1. aluminium nitride, W at the Al position, charge 0, spin 3/2, about Cs symmetry, nucleus: Al with 4 N at 1.86 to 1.90 Å, 3.31 Å from the atom with the most spin, mean of 2 alike: HSE06 (remark: the ground state is unsure) ²⁷Al C_Q 2.35 MHz, quadrupolar asymmetry parameter η_Q 0.60, N↑ − N↓ in the atom's Voronoi cell 0.013 electrons, net s-electron spin within the atom's projector augmented-wave sphere 0.002 electrons, p-orbital spin population in the atom's PAW sphere 0.003 electrons, d-orbital spin population in the atom's PAW sphere 0.003 electrons